Calculated properties

Task: estimate the DFT-LDA result for defective BaZrO3 in the perovskite structure with 1 O vacancy and 1 Zr-site Mg per 8 f.u. (lowest arrangement found, stress-free, space group Cm, pseudocubic axes a ≤ b ≤ c) (remark: the same calculation in r2SCAN+rVV10 missed its lab check; functionals disagree on whether it's polar; the cell is polar, so this may be a frozen ferroelectric's response).
Answer: soft phonon frequency for polarization along a 208 cm⁻¹, soft-mode frequency ω_s in the b direction 208 cm⁻¹, soft-mode frequency along the c axis 85 cm⁻¹, proportion of the ionic dielectric response along a arising from the soft phonon 0.09, relative weight of the soft mode in the phonon part of the permittivity (E ∥ b) 0.09 and soft-mode dielectric strength normalised to the sum over all polar phonons (E ∥ c) 0.15